DFT results

Mn2B2Ge (Cmmm)
functional: PBEsol
density of states within about 0.2 eV of the Fermi energy: 0.628 states/eV per atom
spin polarization ratio near the Fermi energy: 31.47 %
largest atomic spin magnetic moment: 0.670 Bohr magnetons

Lu2MnIr4As3 (P-4m2)
functional: PBEsol
remark: not the ground state
density of states within about 0.2 eV of the Fermi energy: 0.506 states/eV per atom
spin polarization ratio near the Fermi energy: 4.71 %
largest atomic spin magnetic moment: 2.034 Bohr magnetons

Ga3ZnLa (I-4m2), sheared by +3.6% between the [100] and [001] axes
functional: r²SCAN
density of states within about 0.2 eV of the Fermi energy: 0.222 states/eV per atom
strain energy: 1.901 meV per atom
shear stress component: 1.363 GPa

Cu3Au5 (I4mm), at 2 GPa
functional: PBEsol
density of states within about 0.2 eV of the Fermi energy: 0.274 states/eV per atom

Al6Zn2Fe (P-62m), (0001) biaxial strain, ε = -1%
functional: PBEsol
density of states within about 0.2 eV of the Fermi energy: 0.429 states/eV per atom
strain energy: 1.929 meV per atom
⟨σ∥⟩ (tension positive): -2.048 GPa

CuFe2Zr3 (Cmmm)
functional: r²SCAN
density of states within about 0.2 eV of the Fermi energy: 0.585 states/eV per atom

Mo4IrRhCu2 (P4/mmm)
functional: r²SCAN
density of states within about 0.2 eV of the Fermi energy: 1.059 states/eV per atom
G_VRH: 64.12 GPa
Hill Young's modulus EH: 177.7 GPa
C11: 296.5 GPa
C12: 283.1 GPa
C13: 199.2 GPa

YScTi2V2Ir4 (C222)
functional: HISS
density of states within about 0.2 eV of the Fermi energy: 0.446 states/eV per atom

Bi3CoMn (Cmmm)
functional: PBEsol
density of states within about 0.2 eV of the Fermi energy: 0.604 states/eV per atom
spin polarization ratio near the Fermi energy: -9.18 %
largest atomic spin magnetic moment: 3.533 Bohr magnetons

In4Fe (Im-3m)
functional: optB88-vdW
remark: doubtful
density of states within about 0.2 eV of the Fermi energy: 0.376 states/eV per atom

SnGaNb6 (Pm-3), in the Nb6AlGa lattice
functional: PBEsol
density of states within about 0.2 eV of the Fermi energy: 1.414 states/eV per atom

Hf5Ga2C3 (R-3m), +0.8% biaxial strain in the (10-10) plane
functional: PBEsol
density of states within about 0.2 eV of the Fermi energy: 0.260 states/eV per atom
strain energy: 2.097 meV per atom
⟨σ∥⟩ (tension positive): 2.784 GPa

SnAl2Mn3 (Cmmm)
functional: r²SCAN
density of states within about 0.2 eV of the Fermi energy: 0.605 states/eV per atom
spin polarization ratio near the Fermi energy: -35.76 %
largest atomic spin magnetic moment: 3.463 Bohr magnetons

Ti3VCo4 (P4/mmm)
functional: optPBE-vdW
density of states within about 0.2 eV of the Fermi energy: 1.007 states/eV per atom
spin polarization ratio near the Fermi energy: 43.69 %
largest atomic spin magnetic moment: 1.104 Bohr magnetons

Nb3WAl2C2 (P3m1)
functional: HSE06
density of states within about 0.2 eV of the Fermi energy: 0.290 states/eV per atom
G_VRH: 129.2 GPa
Hill Young's modulus EH: 318.6 GPa
C11: 351.6 GPa
C12: 88.89 GPa
C13: 148.4 GPa

AgInSn (C2/m), +2% uniaxial strain along [001]
functional: PBEsol
density of states within about 0.2 eV of the Fermi energy: 0.451 states/eV per atom

TiCrP (P-62m), +1.6% biaxial strain in the (0001) plane
functional: LAK
density of states within about 0.2 eV of the Fermi energy: 0.487 states/eV per atom

In3Pd2Ni (P3m1)
functional: BLYP
density of states within about 0.2 eV of the Fermi energy: 0.484 states/eV per atom

PbSiGe2 (Pmm2), +1.5% (001) biaxial strain, out-of-plane dimension fixed
functional: rMS-RPBEl
density of states within about 0.2 eV of the Fermi energy: 0.091 states/eV per atom

Au6Sr2Ge (Fm-3m), in the Sr2Au6Sn lattice
functional: TPSS
density of states within about 0.2 eV of the Fermi energy: 0.330 states/eV per atom

Ga5Hf3 (Pmmm)
functional: LDA
density of states within about 0.2 eV of the Fermi energy: 0.479 states/eV per atom

SnV4C2Se (P-6m2)
functional: PBEsol+SOC
density of states within about 0.2 eV of the Fermi energy: 0.717 states/eV per atom

CuIrS4 (Cmmm)
functional: PBEsol+SOC
density of states within about 0.2 eV of the Fermi energy: 0.911 states/eV per atom

Co2ReGe (Fm-3m), in the MnCo2Ge lattice
functional: r²SCAN
density of states within about 0.2 eV of the Fermi energy: 0.525 states/eV per atom
mean magnitude of the group velocity on the Fermi surface: 3.914 10⁵ m/s
spin polarization ratio near the Fermi energy: 7.59 %
largest atomic spin magnetic moment: 1.620 Bohr magnetons